{"formula": "amorphous InGaZnO4 (cooled at 3 K/ps)", "case": "In atom (bonded to 5 O; 3.90 Å from the defect) at an O vacancy holding one H (charge +1; as H on metal; the missing O was bonded to 1 In, 1 Ga and 1 Zn; nearest metals In at 1.7 Å, Ga at 2.1 Å, Zn at 2.2 Å, Zn at 2.8 Å and Ga at 3.0 Å)", "xc": "DFT-r2SCAN", "remark": "not checked against measurements; a learned potential made the glass; without the cell's charged background, about 0.2 eV higher per unit of positive charge; with the core hole its sign may differ", "In 1s binding energy shift without final-state effects, relative to the In average in the defect-free film [eV]": 0.03, "initial-state indium 1s core-electron binding energy minus that of the same atom without the defect [eV]": 0.08}